* freestanding ZrO2 membrane with (-111) faces and 6 cation layers, derived from the monoclinic P21/c polymorph, with 2 H2O taken up on each face, doped with 1 Al for Zr and 1 interstitial H per 44 Å² cell, dopants in the outermost cation layer: r2SCAN on r2SCAN+rVV10 geometries (remark: not checked against measurements; sensitive to the arrangement of H) doping-induced change in the vacuum level difference (dopant-side surface minus opposite surface) -0.45 eV
* free-standing HfO2 slab (parent phase: tetragonal P42/nmc, orientation: (101), cation layers: 6), indexed on a 3.6 × 3.6 × 5.2 Å cell, with 2 H2O taken up on each face, doped with 1 Al for Hf and 1 interstitial H per 45 Å² cell, dopants in the outermost cation layer at the face with the lower vacuum level before doping: r2SCAN on r2SCAN+rVV10 geometries (remark: not checked against measurements; the doped film is only metastable; sensitive to the arrangement of H) doping-induced change in the vacuum-level step (face with the higher undoped vacuum level minus face with the lower) 0.26 eV
* a free-standing (111) film of 6 cation layers cut from polar orthorhombic (Pca21) ZrO2, polar axis c, with 1 × (OH⁻ added on the positive face and H⁺ added on the negative face), doped with 1 Si for Zr per 46 Å² cell, dopants in the middle layers: r2SCAN+rVV10 (remark: not checked against measurements; sensitive to the arrangement of H; its sign can depend on which middle layer the dopants took) ΔE_vac(doped) − ΔE_vac(undoped) with ΔE_vac taken as positive minus negative polar face 0.33 eV
* slab model of the orthorhombic Pca21 Hf0.5Zr0.5O2 (111) surface (free-standing, 6 cation layers), polar axis c, Hf and Zr in alternate planes, with 1 × (OH⁻ added on the positive face and H⁺ added on the negative face), doped with 2 Y for Hf and 1 O vacancy per 45 Å² cell, dopants in the outermost cation layer at the polarization's negative face: LDA on r2SCAN+rVV10 geometries (remark: not checked against measurements; includes a lasting rearrangement of the host; sensitive to the arrangement of H) ΔE_vac(doped) − ΔE_vac(undoped) with ΔE_vac taken as positive minus negative polar face 0.87 eV
* slab model of the orthorhombic Pca21 ZrO2 (111) surface (free-standing, 6 cation layers), polar axis c, 1×2 cell, with 2 × (OH⁻ added on the positive face and H⁺ added on the negative face), doped with 2 Y for Zr and 1 O vacancy per 92 Å² cell, dopants in the outermost cation layer at the polarization's positive face: LDA on r2SCAN+rVV10 geometries (remark: not checked against measurements; sensitive to the arrangement of H) ΔE_vac(doped) − ΔE_vac(undoped) with ΔE_vac taken as positive minus negative polar face 0.01 eV
* freestanding Hf0.5Zr0.5O2 membrane with (-111) faces and 6 cation layers, derived from the monoclinic P21/c polymorph, Hf and Zr in alternate planes, with 2 H2O taken up on each face, doped with 1 Ge for Hf per 44 Å² cell, dopants in the middle layers: r2SCAN+rVV10 (remark: not checked against measurements; sensitive to the arrangement of H; its sign can depend on which middle layer the dopants took) doping-induced change in the vacuum-level step (face with the higher undoped vacuum level minus face with the lower) 0.02 eV
* free-standing ZrO2 slab (parent phase: tetragonal P42/nmc, orientation: (101), cation layers: 6), indexed on a 3.6 × 3.6 × 5.2 Å cell, with 2 H2O taken up on each face, doped with 2 La for Zr and 1 O vacancy per 45 Å² cell, dopants in the outermost cation layer: r2SCAN+rVV10 (remark: not checked against measurements; includes a lasting rearrangement of the host; sensitive to the arrangement of H) doping-induced change in the vacuum level difference (dopant-side surface minus opposite surface) -0.59 eV